DFT results

V4InC3 (No. 194), biaxially strained by +3% in the (0001) plane | PET-OMAD-S (machine-learned potential) | volume: 11.2 Å³ per atom
WMoS4 (No. 187), biaxially strained by -2% in the (0001) plane | PBE+D3(BJ) | lattice constant a: 3.088 Å | lattice constant c: 12.18 Å | density: 6.735 g/cm³ | mean distance to the nearest neighbour: 2.391 Å | shortest distance from W to its first shell of neighbours: 2.395 Å | longest distance from W to its first shell of neighbours: 2.395 Å